According to r2SCAN, ZrVAl (I4/mmm) has a largest atom-resolved magnetic moment of 1.51 μ_B, a saturation magnetisation μ_0M_s of 0.00 T, an absolute DOS spin polarization at EF of 0.00 % and an energy of the lowest non-ferromagnetic order relative to the ferromagnetic state of -70 meV per magnetic atom.